DFT results

gas-phase reaction Co(CF3)(CO)4 → Co(CO)4 + CF3 | PBE0-D3(BJ) | Co-C bond length to the leaving ligand in the reactant 1.972 angstrom | total Wiberg-Mayer bond index to the leaving ligand 0.55 | relaxed force constant of the cleaved bond, before cleavage 190 N/m | net charge on the dissociating ligand in the undissociated reactant from Bader analysis -0.36 e | vertical bond dissociation energy, electronic energy only 233 kJ mol⁻¹